PdS<sub>2</sub>Ta (P-6m2) / PBEsol (remark: without LO-TO splitting) / ω<sub>max</sub>(Γ) 482 cm⁻¹